DFT results

* amorphous In-Ga oxide (In:Ga = 1:2), O atom (bonded to 3 Ga; 2.79 Å from the defect) at an O vacancy (charge 0; the missing O was bonded to 3 Ga; nearest metals Ga at 1.5 Å, Ga at 1.6 Å, Ga at 2.6 Å, In at 3.1 Å and Ga at 3.4 Å): r²SCAN (remark: such values missed their lab check; a learned potential made the glass) C_Q (e²qQ/h) of ¹⁷O 6.06 MHz, η_Q 0.26